Calculated properties

At the WC level, HfMoN2 in C2/m (remark: doubtful: it includes the strain energy of another functional's geometry) shows a formation energy of -1.2 eV per atom.
At the DFT (LDA) level, O6Pb2ScTa in Pmm2 (remark: doubtful: it includes the strain energy of another functional's geometry) shows a formation energy of -2.8 eV per atom.
According to PBE+U, F8Ni2Y in I-42m has a formation energy of -2.9 eV per atom.
According to DFT-PBE, BHg3V5 in P6_3/mcm has a formation energy of 0.2 eV per atom.
At the WC level, CrHfN3Ti in I4mm (remark: doubtful: it includes the strain energy of another functional's geometry) shows a formation energy of -1.4 eV per atom.
According to DFT-r2SCAN, CaMgPI in R3m (remark: doubtful: it includes the strain energy of another functional's geometry) has a formation energy of -1.3 eV per atom.
According to MACE-MPA-0 (machine-learned potential), AsOsTi in P31m has a formation energy of -0.5 eV per atom.
At the DFT-PBEsol level, Ir2NiPtSi4 in Pm shows a formation energy of -0.7 eV per atom.
At the PBE+D3(BJ) level, S4SnV in P-3m1 shows a formation energy of -0.7 eV per atom.
According to DFT-PBE, CN2V3 in R32 (remark: doubtful: it includes the strain energy of another functional's geometry) has a formation energy of -0.8 eV per atom.
According to DFT (LDA), CuTa in P-6m2 has a formation energy of 0.3 eV per atom.
At the DFT-r2SCAN level, Ni6SbSe2 in I4mm (remark: doubtful: it includes the strain energy of another functional's geometry) shows a formation energy of -0.2 eV per atom.
At the DFT-PBE level, NiCr3C4 in Pmmm shows a formation energy of 0.3 eV per atom.
At the PET-OMat-S (machine-learned potential) level, Br3CuLi2 in P-3m1 shows a formation energy of -1.2 eV per atom.
At the DFT-PBE level, N3Ta2V in P-6 shows a formation energy of -1.1 eV per atom.
According to PW91, ordered Ta0.75Nb0.25C in C2/m (remark: doubtful: it includes the strain energy of another functional's geometry) has a formation energy of -0.7 eV per atom.
At the PET-OMat-S (machine-learned potential) level, GeGa3SbS7 in P3m1 (remark: doubtful: it includes the strain energy of another functional's geometry) shows a formation energy of -0.4 eV per atom.
At the DFT-PBEsol level, Cu3NbS2Se2 in Cmm2 shows a formation energy of -0.6 eV per atom.
At the DFT (LDA) level, TiSiO4 (titanium orthosilicate) in Cmmm shows a formation energy of -3.2 eV per atom.
At the DFT-PBE level, Ni3RuSi8 in Cmmm shows a formation energy of -0.4 eV per atom.
At the DFT-PBE level, ordered Si0.5Ge0.5 in Pm shows a formation energy of 0.0 eV per atom.
According to DFT-PBEsol, YScO3 (yttrium orthoscandate) in P3m1 has a formation energy of -3.6 eV per atom.
At the MACE-MPA-0 (machine-learned potential) level, InBAl4N6 in Cm shows a formation energy of -1.0 eV per atom.
At the PBE+D4 level, ordered GaSe0.5S0.5 in P-6m2 shows a formation energy of -0.7 eV per atom.